Relaxed structures from a DFT study of Ta on Si's site at the Si core of the Frank partial of vacancy type in SiC (P63mc)

They can include metastable forms and reference structures, such as a clean host or a free molecule. Learned potentials proposed many of the starting structures, and made any amorphous part.

The defect in the dipole's cell (C360Si359Ta, net moment 1 μB), relaxed in r2SCAN:
720
Lattice="15.9459 -19.0004 0.0069 16.0182 19.0004 0.1043 0 0 12.3107" pbc="T T T"
Si 19.471 -8.433 0.047
C 14.19 -6.489 0.048
C 21.253 -8.988 0.053
Si 24.796 -8.022 0.07
C 19.474 -6.546 0.068
C 24.795 -6.142 0.071
Si 15.974 -5.931 0.065
Si 21.227 -5.864 0.069
C 16.019 -4.061 0.099
C 21.234 -4 0.084
C 10.703 -3.709 0.065
Si 17.78 -3.44 0.102
Si 12.541 -3.336 0.099
C 17.852 -1.567 0.136
Si 21.267 -0.919 0.085
C 8.988 2.869 0.118
C 19.488 3.416 0.141
Si 21.254 3.963 0.132
Si 16.028 4.058 0.144
C 10.689 5.611 0.114
Si 7.121 5.752 0.066
C 21.282 5.829 0.105
C 16.01 5.931 0.118
Si 12.457 6.381 0.116
Si 17.772 6.568 0.11
C 7.13 7.661 0.065
C 12.467 8.261 0.095
C 17.77 8.461 0.089
Si 10.659 8.692 0.086
Si 15.993 9.079 0.089
C 10.661 10.578 0.068
C 12.681 -1.511 0.18
Si 10.973 -0.868 0.23
Si 16.114 -0.935 0.151
C 16.11 0.93 0.18
C 21.215 0.903 0.22
Si 19.5 1.547 0.181
Si 14.378 1.552 0.199
C 14.289 3.412 0.156
Si 10.732 3.751 0.151
C 11.037 0.921 0.289
Si 9.218 1.027 0.395
Si 6.357 0.23 1.224
C 4.497 -0.357 1.347
C 7.995 -3.32 1.407
C 2.632 -2.903 1.448
Si 4.459 -2.307 1.42
Si 0.805 0.327 1.432
C 25.483 0.505 1.427
C 16.798 -16.749 1.474
C 18.626 -14.196 1.521
C 13.256 -14.019 1.506
Si 15.048 -13.476 1.516
Si 20.413 -13.514 1.548
C 15.05 -11.562 1.544
C 9.732 -11.107 1.521
Si 13.29 -10.822 1.538
C 7.945 -8.394 1.503
Si 11.512 -8.15 1.539
C 6.164 -5.679 1.478
Si 7.968 -5.228 1.463
C 30.918 -0.3 1.549
Si 27.309 0.578 1.515
C 6.353 2.288 1.48
Si 2.675 2.881 1.472
C 20.405 -11.583 1.574
Si 18.611 -10.993 1.562
C 18.597 -9.094 1.58
C 13.265 -8.931 1.555
C 23.924 -8.735 1.602
Si 16.828 -8.456 1.576
Si 22.12 -8.291 1.595
C 16.837 -6.568 1.601
C 22.118 -6.415 1.609
C 11.514 -6.267 1.556
Si 18.602 -5.938 1.61
Si 13.333 -5.833 1.589
Si 23.862 -5.66 1.603
C 18.633 -4.066 1.636
C 13.389 -3.984 1.634
C 23.833 -3.797 1.603
Si 15.171 -3.419 1.644
Si 20.381 -3.409 1.636
Si 9.812 -3.011 1.607
Si 25.522 -2.899 1.605
C 29.12 -2.926 1.576
Ta 23.964 -0.862 1.57
C 27.43 2.56 1.577
Si 29.23 3.054 1.584
Si 8.038 3.312 1.631
Si 23.891 3.769 1.585
C 8.032 5.224 1.617
C 23.939 5.621 1.6
Si 25.759 5.993 1.607
Si 9.778 6.105 1.644
Si 20.42 6.494 1.639
C 9.797 7.991 1.627
Si 7.983 8.383 1.606
C 15.123 8.426 1.632
C 20.421 8.379 1.621
Si 23.996 8.714 1.611
Si 13.329 8.948 1.63
Si 18.658 9.072 1.623
C 13.319 10.849 1.609
C 18.644 10.972 1.607
Si 11.511 11.313 1.604
Si 22.203 11.409 1.603
Si 16.861 11.632 1.605
C 11.498 13.232 1.593
C 16.844 13.555 1.587
Si 13.223 14.097 1.586
Si 18.641 14.172 1.579
Si 14.984 16.76 1.563
C 15.263 -1.554 1.689
C 20.47 -1.549 1.669
Si 13.538 -0.914 1.717
Si 18.707 -0.94 1.679
C 13.559 0.928 1.749
C 18.68 0.924 1.726
Si 16.945 1.561 1.717
C 11.676 3.325 1.701
C 22.114 3.301 1.668
C 16.892 3.438 1.686
Si 13.407 3.994 1.691
Si 18.64 4.051 1.678
C 13.371 5.846 1.659
C 18.642 5.926 1.651
Si 15.125 6.539 1.653
C 9.944 -1.178 1.798
Si 22.16 1.436 1.767
Si 11.821 1.51 1.802
C 8.759 -0.068 2.044
C 7.28 -0.561 2.612
Si 7.178 -2.512 2.901
Si 3.573 0.306 2.921
C 14.068 -16.682 3.016
Si 15.893 -16.092 3.021
Si 12.393 -13.295 3.049
Si 8.846 -7.855 3.041
C 8.829 -5.954 3.019
Si 5.313 -4.951 3.009
C 5.346 -3.006 2.969
C 1.73 -0.323 2.961
Si 24.65 1.235 2.964
C 3.595 2.239 3.002
Si 5.41 2.91 3.028
C 15.927 -14.166 3.051
Si 17.723 -13.552 3.065
C 17.723 -11.633 3.094
C 12.387 -11.383 3.073
Si 15.947 -10.966 3.089
Si 21.267 -10.879 3.121
Si 10.639 -10.574 3.062
C 15.935 -9.072 3.109
C 21.253 -8.988 3.127
C 10.599 -8.682 3.072
Si 14.176 -8.366 3.101
Si 19.471 -8.434 3.125
Si 24.797 -8.023 3.137
C 14.19 -6.489 3.126
C 19.473 -6.547 3.147
C 24.796 -6.143 3.133
Si 15.975 -5.931 3.143
Si 10.656 -5.574 3.094
Si 26.523 -5.247 3.137
C 10.702 -3.709 3.142
C 26.501 -3.311 3.139
Si 28.181 -2.316 3.114
C 28.124 -0.254 3.075
Si 29.999 0.363 3.094
C 24.716 3.069 3.108
Si 26.577 3.326 3.119
C 5.389 4.875 3.08
C 26.611 5.245 3.145
Si 7.121 5.752 3.143
Si 23.081 6.314 3.143
C 7.13 7.661 3.141
C 23.08 8.191 3.148
C 10.661 10.577 3.144
C 21.305 10.839 3.144
C 15.976 10.982 3.147
Si 14.177 11.557 3.144
Si 19.54 11.582 3.142
C 14.151 13.498 3.128
C 19.529 13.503 3.122
Si 15.933 14.189 3.123
C 15.911 16.119 3.104
Si 17.735 16.751 3.09
Si 21.226 -5.866 3.153
C 16.019 -4.061 3.177
C 21.231 -4.005 3.174
Si 17.781 -3.44 3.182
Si 12.54 -3.336 3.177
Si 22.958 -3.316 3.176
C 17.854 -1.567 3.218
Si 16.116 -0.935 3.228
C 8.988 2.869 3.195
C 14.29 3.412 3.233
C 19.495 3.415 3.217
Si 10.731 3.751 3.228
Si 21.262 3.957 3.206
Si 16.03 4.057 3.221
C 10.689 5.611 3.191
C 21.284 5.826 3.174
C 16.01 5.931 3.195
Si 12.457 6.381 3.193
Si 17.772 6.568 3.187
C 12.467 8.261 3.173
C 17.77 8.46 3.166
Si 10.659 8.692 3.164
Si 21.325 8.947 3.155
Si 15.993 9.079 3.166
C 12.681 -1.511 3.257
C 23.032 -1.463 3.3
Si 10.972 -0.868 3.307
Si 21.281 -0.921 3.259
C 16.114 0.93 3.258
C 21.282 0.909 3.324
Si 19.538 1.546 3.267
Si 14.38 1.552 3.276
C 11.036 0.92 3.366
Si 9.217 1.027 3.472
Si 6.357 0.23 4.302
C 4.497 -0.357 4.426
Si 7.968 -5.228 4.54
C 7.995 -3.32 4.484
C 2.632 -2.903 4.526
Si 4.459 -2.307 4.498
Si 0.805 0.326 4.513
C 25.339 0.423 4.525
C 16.797 -16.75 4.554
C 18.626 -14.197 4.6
C 13.244 -14.036 4.584
Si 15.041 -13.486 4.594
Si 20.412 -13.514 4.626
C 15.046 -11.568 4.621
C 9.734 -11.104 4.599
Si 18.611 -10.994 4.64
Si 13.289 -10.823 4.616
C 13.265 -8.931 4.633
C 7.945 -8.394 4.58
Si 11.512 -8.15 4.617
C 11.514 -6.268 4.634
C 6.163 -5.679 4.555
C 30.918 -0.303 4.633
Si 27.244 0.522 4.603
C 6.353 2.288 4.558
Si 2.675 2.88 4.551
Si 14.984 16.758 4.642
C 20.405 -11.584 4.651
C 18.598 -9.095 4.658
C 23.926 -8.737 4.676
Si 16.828 -8.457 4.655
Si 22.118 -8.302 4.674
C 16.837 -6.568 4.679
C 22.115 -6.435 4.687
Si 18.601 -5.939 4.689
Si 13.333 -5.833 4.667
Si 23.865 -5.711 4.684
C 18.629 -4.068 4.717
C 13.388 -3.984 4.711
C 23.845 -3.897 4.688
Si 15.17 -3.419 4.721
Si 20.374 -3.408 4.723
Si 9.811 -3.011 4.685
Si 25.494 -2.972 4.68
C 29.121 -2.929 4.656
Si 24.217 -1.101 4.689
C 27.386 2.519 4.655
Si 29.207 3.029 4.662
Si 8.038 3.312 4.708
Si 23.887 3.785 4.667
C 8.032 5.224 4.694
C 23.941 5.633 4.672
C 13.371 5.845 4.735
C 18.644 5.926 4.727
Si 25.761 5.998 4.686
Si 9.778 6.104 4.722
Si 15.126 6.538 4.73
Si 20.421 6.493 4.712
C 9.799 7.989 4.705
Si 7.985 8.382 4.682
C 15.124 8.425 4.709
C 20.421 8.379 4.696
Si 23.996 8.715 4.688
Si 13.33 8.946 4.707
Si 18.659 9.071 4.7
C 13.32 10.847 4.687
C 18.644 10.971 4.684
Si 11.512 11.308 4.681
Si 22.202 11.409 4.68
Si 16.861 11.632 4.683
C 11.497 13.225 4.669
C 16.844 13.555 4.664
Si 13.223 14.094 4.664
Si 18.641 14.172 4.657
C 15.262 -1.554 4.765
C 20.434 -1.549 4.778
Si 13.537 -0.914 4.793
Si 18.693 -0.938 4.77
C 13.558 0.928 4.825
C 18.689 0.927 4.802
Si 16.951 1.563 4.792
C 11.676 3.325 4.778
C 22.103 3.341 4.754
C 16.894 3.439 4.762
Si 13.407 3.993 4.767
Si 18.643 4.05 4.754
C 9.943 -1.178 4.875
Si 11.82 1.51 4.879
Si 22.185 1.493 4.911
C 8.758 -0.068 5.122
C 7.28 -0.561 5.69
C 5.346 -3.006 6.047
Si 7.178 -2.513 5.979
C 1.73 -0.325 6.04
Si 3.573 0.306 5.999
Si 24.501 1.262 5.969
C 14.055 -16.691 6.094
Si 15.885 -16.096 6.098
C 15.922 -14.171 6.129
Si 17.72 -13.554 6.142
Si 12.389 -13.299 6.127
Si 10.639 -10.573 6.141
C 10.599 -8.682 6.15
Si 8.845 -7.855 6.119
C 8.829 -5.955 6.097
Si 5.313 -4.951 6.087
C 3.594 2.239 6.08
Si 5.41 2.91 6.106
C 17.721 -11.635 6.172
C 12.387 -11.386 6.15
Si 15.945 -10.969 6.166
Si 21.267 -10.882 6.199
C 15.935 -9.074 6.186
C 21.253 -8.994 6.207
Si 14.176 -8.367 6.179
Si 19.472 -8.434 6.203
Si 24.801 -8.038 6.22
C 14.189 -6.49 6.204
C 19.477 -6.546 6.224
C 24.803 -6.169 6.219
Si 15.974 -5.931 6.221
Si 21.232 -5.866 6.229
Si 10.656 -5.574 6.172
Si 26.524 -5.262 6.218
C 21.245 -4 6.247
C 10.701 -3.709 6.22
Si 22.986 -3.319 6.225
C 26.496 -3.331 6.214
Si 28.169 -2.33 6.192
C 23.142 -1.425 6.228
C 28.093 -0.272 6.154
Si 29.982 0.356 6.172
C 24.708 3.084 6.187
Si 26.556 3.32 6.202
C 5.389 4.875 6.158
C 26.609 5.242 6.221
Si 7.121 5.751 6.221
Si 23.08 6.318 6.221
C 7.13 7.66 6.219
C 23.08 8.194 6.226
C 17.771 8.46 6.243
Si 10.663 8.686 6.241
Si 21.324 8.947 6.232
Si 15.994 9.078 6.244
C 10.666 10.568 6.222
C 21.305 10.839 6.221
C 15.976 10.981 6.225
Si 14.177 11.555 6.222
Si 19.54 11.582 6.219
C 14.15 13.496 6.206
C 19.529 13.503 6.199
Si 15.933 14.188 6.201
C 15.911 16.117 6.182
Si 17.734 16.75 6.168
C 16.016 -4.061 6.255
Si 17.777 -3.439 6.26
Si 12.539 -3.337 6.254
C 17.841 -1.567 6.299
C 12.679 -1.511 6.333
Si 16.109 -0.935 6.308
Si 21.34 -0.917 6.301
C 16.112 0.93 6.331
C 8.988 2.869 6.272
C 14.29 3.413 6.31
C 19.493 3.417 6.297
Si 10.731 3.751 6.305
Si 21.253 3.977 6.288
Si 16.03 4.057 6.298
C 10.69 5.61 6.268
C 21.281 5.839 6.255
C 16.011 5.931 6.272
Si 12.459 6.379 6.271
Si 17.773 6.568 6.263
C 12.47 8.257 6.25
Si 10.971 -0.868 6.384
C 11.035 0.921 6.443
C 21.271 0.912 6.415
Si 19.533 1.547 6.35
Si 14.379 1.552 6.352
Si 9.216 1.027 6.55
Si 6.357 0.229 7.379
C 4.497 -0.358 7.503
C 16.793 -16.752 7.63
C 6.163 -5.68 7.633
Si 7.967 -5.228 7.618
C 7.995 -3.321 7.562
C 2.632 -2.904 7.604
Si 4.459 -2.308 7.576
Si 0.8 0.324 7.589
C 25.262 0.455 7.562
C 6.353 2.287 7.635
Si 2.672 2.879 7.628
C 18.624 -14.199 7.677
C 13.24 -14.039 7.662
Si 15.037 -13.489 7.672
Si 20.411 -13.516 7.704
C 15.045 -11.57 7.699
C 20.405 -11.586 7.73
C 9.733 -11.105 7.676
Si 18.61 -10.995 7.717
Si 13.288 -10.824 7.694
C 18.598 -9.095 7.736
C 13.264 -8.932 7.71
Si 16.828 -8.457 7.732
C 7.944 -8.394 7.658
Si 11.511 -8.15 7.695
C 11.514 -6.268 7.711
Si 13.332 -5.834 7.745
C 29.116 -2.933 7.734
Si 24.219 -1.103 7.714
C 30.908 -0.306 7.709
Si 27.195 0.527 7.667
C 27.375 2.516 7.732
Si 29.197 3.024 7.74
Si 23.882 3.789 7.744
C 11.498 13.219 7.75
C 16.844 13.554 7.742
Si 13.221 14.091 7.743
Si 18.641 14.171 7.734
Si 14.98 16.755 7.719
C 23.926 -8.744 7.757
Si 22.119 -8.305 7.751
C 16.838 -6.568 7.756
C 22.117 -6.437 7.764
Si 18.603 -5.938 7.765
Si 23.866 -5.714 7.758
C 18.634 -4.066 7.791
C 13.386 -3.984 7.789
C 23.844 -3.896 7.757
Si 15.167 -3.419 7.798
Si 20.383 -3.407 7.79
Si 9.812 -3.011 7.763
Si 25.495 -2.974 7.754
C 15.254 -1.554 7.842
C 20.465 -1.549 7.823
Si 18.707 -0.939 7.833
Si 8.038 3.312 7.786
C 16.891 3.439 7.84
C 22.094 3.35 7.832
Si 13.407 3.993 7.845
Si 18.64 4.052 7.832
C 8.032 5.224 7.772
C 23.938 5.637 7.751
C 13.372 5.844 7.814
C 18.642 5.928 7.806
Si 25.759 5.996 7.764
Si 9.779 6.102 7.8
Si 15.126 6.538 7.808
Si 20.419 6.5 7.793
C 9.8 7.987 7.783
Si 7.985 8.378 7.761
C 15.125 8.424 7.787
C 20.42 8.383 7.775
Si 23.996 8.715 7.767
Si 13.332 8.945 7.785
Si 18.658 9.073 7.778
C 13.322 10.845 7.765
C 18.644 10.972 7.762
Si 11.513 11.303 7.76
Si 22.202 11.409 7.758
Si 16.861 11.632 7.76
Si 13.532 -0.914 7.871
C 13.556 0.928 7.901
C 18.676 0.925 7.875
Si 16.943 1.562 7.867
C 11.676 3.325 7.856
C 9.943 -1.178 7.953
Si 11.819 1.51 7.956
Si 22.156 1.503 8.002
C 8.759 -0.068 8.2
C 7.28 -0.561 8.767
C 5.346 -3.006 9.125
Si 7.179 -2.512 9.056
C 1.73 -0.325 9.115
Si 3.573 0.305 9.075
Si 24.463 1.269 9.052
C 14.051 -16.692 9.17
Si 15.883 -16.097 9.175
C 15.92 -14.172 9.206
Si 17.719 -13.555 9.22
Si 12.387 -13.301 9.205
C 17.72 -11.636 9.249
C 12.386 -11.387 9.228
Si 15.945 -10.97 9.243
Si 10.638 -10.574 9.219
C 10.599 -8.682 9.228
Si 8.845 -7.855 9.197
C 8.829 -5.955 9.175
Si 10.656 -5.574 9.25
Si 5.313 -4.951 9.164
C 23.133 -1.422 9.242
C 28.068 -0.271 9.224
Si 29.972 0.356 9.244
C 3.594 2.238 9.157
Si 5.41 2.91 9.183
C 5.389 4.875 9.235
Si 17.734 16.75 9.245
Si 21.267 -10.882 9.277
C 15.934 -9.074 9.263
C 21.253 -8.994 9.285
Si 14.176 -8.367 9.256
Si 19.472 -8.434 9.28
Si 24.801 -8.038 9.298
C 14.189 -6.49 9.281
C 19.477 -6.546 9.301
C 24.803 -6.168 9.297
Si 15.973 -5.931 9.297
Si 21.232 -5.866 9.304
Si 26.523 -5.261 9.295
C 16.016 -4.061 9.331
C 21.244 -4.001 9.321
C 10.702 -3.709 9.298
Si 17.776 -3.44 9.333
Si 12.539 -3.336 9.332
Si 22.983 -3.317 9.288
C 26.494 -3.332 9.29
Si 28.163 -2.329 9.268
C 24.704 3.088 9.264
Si 26.549 3.318 9.28
C 26.607 5.241 9.299
C 10.69 5.61 9.347
Si 7.121 5.751 9.299
C 21.279 5.842 9.335
Si 23.079 6.316 9.302
Si 12.459 6.379 9.349
Si 17.772 6.569 9.342
C 7.13 7.66 9.298
C 23.08 8.193 9.305
C 12.47 8.258 9.328
C 17.77 8.461 9.321
Si 10.663 8.687 9.319
Si 21.324 8.947 9.312
Si 15.994 9.078 9.322
C 10.666 10.569 9.301
C 21.305 10.839 9.3
C 15.976 10.982 9.303
Si 14.177 11.555 9.3
Si 19.54 11.582 9.297
C 14.15 13.496 9.284
C 19.529 13.503 9.277
Si 15.933 14.188 9.278
C 15.91 16.117 9.259
C 17.84 -1.568 9.36
C 12.679 -1.51 9.413
Si 16.107 -0.934 9.378
Si 21.33 -0.918 9.358
C 16.106 0.931 9.406
Si 19.51 1.547 9.423
Si 14.375 1.553 9.429
C 8.988 2.869 9.35
C 14.288 3.413 9.388
C 19.488 3.418 9.375
Si 10.732 3.751 9.383
Si 21.248 3.98 9.366
Si 16.028 4.058 9.376
C 16.01 5.931 9.35
Si 10.971 -0.868 9.463
C 11.036 0.921 9.521
C 21.232 0.907 9.483
Si 9.217 1.027 9.628
Si 6.357 0.229 10.457
C 7.995 -3.32 10.64
C 4.497 -0.358 10.58
C 25.26 0.455 10.634
C 16.796 -16.751 10.706
C 13.24 -14.038 10.739
Si 15.039 -13.487 10.75
C 7.944 -8.394 10.736
C 6.164 -5.68 10.711
Si 7.968 -5.228 10.696
C 2.632 -2.903 10.681
Si 4.459 -2.307 10.653
Si 24.206 -1.093 10.733
Si 0.803 0.325 10.662
Si 27.196 0.531 10.749
C 6.353 2.288 10.713
Si 2.674 2.88 10.704
C 18.626 -14.198 10.754
Si 20.412 -13.515 10.781
C 15.045 -11.569 10.777
C 20.405 -11.584 10.808
C 9.733 -11.106 10.754
Si 18.611 -10.994 10.795
Si 13.288 -10.823 10.771
C 18.598 -9.095 10.813
C 13.265 -8.932 10.788
C 23.926 -8.737 10.838
Si 16.827 -8.457 10.808
Si 22.118 -8.301 10.828
Si 11.512 -8.15 10.772
C 16.837 -6.569 10.833
C 22.115 -6.434 10.841
C 11.514 -6.268 10.789
Si 18.601 -5.94 10.842
Si 13.333 -5.833 10.822
Si 23.864 -5.708 10.832
C 23.844 -3.892 10.826
Si 9.812 -3.011 10.84
Si 25.49 -2.964 10.827
C 29.118 -2.928 10.809
C 30.914 -0.304 10.778
C 27.376 2.516 10.81
Si 29.199 3.025 10.818
Si 23.883 3.777 10.824
C 23.938 5.629 10.833
Si 25.759 5.994 10.842
Si 7.984 8.382 10.84
Si 23.996 8.714 10.845
C 13.32 10.847 10.843
C 18.644 10.972 10.84
Si 11.511 11.309 10.839
Si 22.202 11.409 10.836
Si 16.861 11.632 10.838
C 11.496 13.227 10.83
C 16.844 13.555 10.82
Si 13.221 14.095 10.82
Si 18.641 14.171 10.812
Si 14.982 16.757 10.795
C 18.627 -4.069 10.866
C 13.388 -3.984 10.867
Si 15.17 -3.418 10.876
Si 20.372 -3.411 10.859
C 15.262 -1.554 10.92
C 20.425 -1.556 10.87
Si 13.537 -0.914 10.949
Si 18.685 -0.938 10.898
C 18.658 0.925 10.95
Si 16.933 1.563 10.944
Si 8.039 3.312 10.864
C 11.676 3.325 10.934
C 22.094 3.344 10.904
C 16.888 3.44 10.918
Si 13.407 3.994 10.924
Si 18.637 4.053 10.91
C 8.032 5.224 10.85
C 13.371 5.845 10.892
C 18.641 5.928 10.885
Si 9.779 6.104 10.878
Si 15.126 6.538 10.886
Si 20.419 6.496 10.874
C 9.799 7.989 10.861
C 15.124 8.425 10.865
C 20.421 8.381 10.855
Si 13.33 8.947 10.863
Si 18.658 9.072 10.857
C 9.943 -1.178 11.031
C 13.558 0.928 10.98
Si 11.82 1.51 11.035
Si 22.138 1.493 11.037
C 8.759 -0.068 11.278
C 7.28 -0.56 11.845
Si 7.179 -2.512 12.134
C 14.065 -16.684 12.245
Si 5.313 -4.951 12.242
C 5.346 -3.006 12.202
C 23.034 -1.451 12.173
C 1.73 -0.323 12.192
Si 3.573 0.306 12.153
Si 24.488 1.244 12.156
C 3.595 2.239 12.234
Si 15.891 -16.093 12.25
C 15.925 -14.167 12.283
Si 17.722 -13.552 12.296
Si 12.39 -13.296 12.283
C 17.722 -11.634 12.327
C 12.387 -11.384 12.306
Si 15.947 -10.966 12.32
Si 10.638 -10.574 12.296
C 15.935 -9.072 12.34
C 10.599 -8.682 12.305
Si 14.176 -8.367 12.333
Si 8.846 -7.855 12.275
C 8.829 -5.954 12.253
Si 10.656 -5.574 12.327
Si 22.963 -3.311 12.34
Si 28.176 -2.313 12.345
C 28.114 -0.257 12.294
Si 29.993 0.362 12.315
Si 5.41 2.91 12.26
C 5.389 4.875 12.313
C 15.911 16.119 12.336
Si 17.734 16.751 12.322
Si 21.267 -10.879 12.355
Si 26.521 -5.244 12.375
C 26.495 -3.304 12.366
C 24.715 3.071 12.35
Si 26.563 3.319 12.36
C 26.61 5.242 12.376
Si 23.08 6.311 12.38
C 23.079 8.19 12.383
Si 21.325 8.946 12.39
C 21.305 10.839 12.377
C 15.976 10.982 12.381
Si 14.177 11.557 12.378
Si 19.54 11.582 12.375
C 14.151 13.499 12.361
C 19.53 13.503 12.355
Si 15.933 14.189 12.355
